crystal	case	method	remark	principal ²⁷Al hyperfine value (smallest in size) [MHz]	principal ²⁷Al hyperfine value (middle in size) [MHz]	principal ²⁷Al hyperfine value (largest in size) [MHz]
wurtzite aluminum nitride	B<sub>Al</sub>–Si<sub>Al</sub> complex, charge 0, spin 1/2, about C1 symmetry, nucleus: Al with 4 N at 1.89 to 1.92 Å, 3.11 Å from the atom with the most spin	HSE06	the isotropic part lacks core polarization	20.9	21.5	25.8